Simulation summary

alpha-bismuth tetratitanate
functional: a search for surface states (r2SCAN)
calculated surface band gap: 2.46 eV

AgAlTe2 in I-42d, face: (1 0 1)
functional: a search for surface states (r2SCAN+rVV10)
calculated surface band gap: 1.71 eV

AlGa2N3 in Imm2, orthorhombic
functional: a search for surface states (r2SCAN)
calculated surface band gap: 2.62 eV

chalcopyrite magnesium silicon diphosphide, face: (1 0 2)
functional: a search for surface states (r2SCAN+rVV10)
calculated surface band gap: 0.94 eV

magnesium telluride (MgTe) in F-43m, cubic, face: (1 1 0), atoms: as cut
functional: a search for surface states (r2SCAN)
calculated surface band gap: 2.47 eV

wurtzite-derived Mg2SbN3 in Cmc21, face: (1 1 0)
functional: a search for surface states (r2SCAN)
calculated surface band gap: 1.57 eV

LuAlO3 in Pnma, face: (1 2 1)
functional: a search for surface states (r2SCAN)
calculated surface band gap: 4.33 eV

HfW2O8 in C2/c, face: (0 0 1)
functional: a search for surface states (r2SCAN)
remark: may differ on a face or cut of like energy
calculated surface band gap: 3.71 eV

GeH2O4Sr in I-42d, tetragonal
functional: a search for surface states (r2SCAN)
calculated surface band gap: 4.31 eV